Simulation summary

Within r2SCAN+rVV10, the reaction Cl(g) → Cl(surface) on Cl-adsorbed Cu(110) (θ = 16.7 Cl/nm², initially adsorbate-free surface) (0.72 nm² supercell) (remark: this method missed its lab check; a rebuilt layer, which a real surface needn't reach) is found to have a coverage-averaged reaction energy, 0 → this coverage of -3.05 eV. The reaction 1/2 Cl2(g) → Cl(surface) on Cl-terminated Si(111) (one Cl per top Si atom) with 6.9 Cl per nm² additionally adsorbed (1.15 nm² supercell) was studied in (RPA+rSE)@PBEsol//r2SCAN+rVV10 (remark: r2SCAN+rVV10 missed its lab check on metals; a rebuilt layer, which a real surface needn't reach), where its coverage-averaged reaction energy, 0 → this coverage equals -1.21 eV. Within r2SCAN+rVV10, the reaction HF(g) → HF(surface, split or whole) on hydroxylated α-Al2O3(0001), with 15.3 bridging OH per nm², after adsorbing 4.4 HF per nm² (1.37 nm² cell) (remark: not checked against measurements; a rebuilt layer, which a real surface needn't reach) is found to have a coverage-averaged reaction energy, 0 → this coverage of -1.35 eV and a ΔE_r averaged over the coverage interval starting at 2.9 nm⁻² and ending at this coverage of -1.32 eV. Within RPBE//r2SCAN+rVV10, the reaction NH2(surface) + 1/2 Cl2(g) → Cl(surface) + 1/2 N2(g) + H2(g) on AlN(10-10), with one NH2 on each top Al and one H on each top N, after replacing 6.5 NH2 per nm² by Cl (0.93 nm² supercell) (remark: not checked against measurements) is found to have a coverage-averaged reaction energy, 0 → this coverage of -0.87 eV. The reaction HF(g) → F(surface) + 1/2 H2(g) on F-adsorbed Al(100) (θ = 12.6 F/nm², initially adsorbate-free surface) (1.27 nm² supercell) was studied in r2SCAN+rVV10 (remark: this method missed its lab check; a rebuilt layer, which a real surface needn't reach), where its coverage-averaged reaction energy, 0 → this coverage equals -2.07 eV. Within rev-vdW-DF2//r2SCAN+rVV10, the reaction HCl(g) → Cl(surface) + 1/2 H2(g) on Cl-adsorbed Mo(100) (θ = 5.1 Cl/nm², initially adsorbate-free surface) (0.79 nm² supercell) (remark: r2SCAN+rVV10 missed its lab check; a rebuilt layer, which a real surface needn't reach; r2SCAN+rVV10's magnetism here may be an artefact) is found to have a coverage-averaged reaction energy, 0 → this coverage of -2.30 eV. Within r2SCAN+rVV10, the reaction HCl(g) → Cl(surface) + 1/2 H2(g) on initially bare Ir(111), after adsorbing 15.7 Cl per nm² (0.76 nm² cell) (remark: this method missed its lab check; a rebuilt layer, which a real surface needn't reach) is found to have a coverage-averaged reaction energy, 0 → this coverage of -0.29 eV. Within RPBE//r2SCAN+rVV10, the reaction 1/2 Br2(g) → Br(surface) on initially bare Si0.5Ge0.5(100), with buckled dimers (p(2×2)), after adsorbing 8.2 Br per nm² (1.23 nm² cell) (remark: r2SCAN+rVV10 missed its lab check on metals; a rebuilt layer, which a real surface needn't reach; one random arrangement of the alloy) is found to have a coverage-averaged reaction energy, 0 → this coverage of -1.35 eV and a ΔE_r averaged over the coverage interval starting at 6.5 nm⁻² and ending at this coverage of -0.22 eV. The reaction 1/2 F2(g) → F(surface) on initially bare RuAl(110), after adsorbing 23.9 F per nm² (1.00 nm² cell) was studied in RPBE//r2SCAN+rVV10 (remark: r2SCAN+rVV10 missed its lab check; a rebuilt layer, which a real surface needn't reach; r2SCAN+rVV10's magnetism here may be an artefact), where its coverage-averaged reaction energy, 0 → this coverage equals -3.66 eV and its ΔE_r averaged over the coverage interval starting at 16.0 nm⁻² and ending at this coverage equals -3.52 eV. Within r2SCAN+rVV10, the reaction O(surface) + 2 HBr(g) → 2 Br(surface) + H2O(g) on m-HfO2(-111), clean before modification, with 5.3 O nm⁻² converted to 2 Br each (1.31 nm² supercell) (remark: not checked against measurements; a rebuilt layer, which a real surface needn't reach) is found to have a coverage-averaged reaction energy, 0 → this coverage of -0.97 eV and a ΔE_r averaged over the coverage interval starting at 3.1 nm⁻² and ending at this coverage of 0.23 eV. The reaction HCl(g) → HCl(surface, split or whole) on (0001)-oriented α-quartz SiO2 taken from a bare surface of siloxane bridges to a loading of 7.0 adsorbed HCl per nm² (1.44 nm² supercell) was studied in RPBE//r2SCAN+rVV10 (remark: not checked against measurements; a rebuilt layer, which a real surface needn't reach), where its coverage-averaged reaction energy, 0 → this coverage equals -0.29 eV and its ΔE_r averaged over the coverage interval starting at 4.9 nm⁻² and ending at this coverage equals 0.03 eV. The reaction 1/2 Cl2(g) → Cl(surface) on originally adsorbate-free NiSi(010) (space group setting Pnma, shortest cell edge b) after an uptake of 0.9 Cl atoms/nm² (1.13 nm² supercell) was studied in rev-vdW-DF2//r2SCAN+rVV10 (remark: not checked against measurements; the starting surface has a lower form), where its coverage-averaged reaction energy, 0 → this coverage equals -2.34 eV.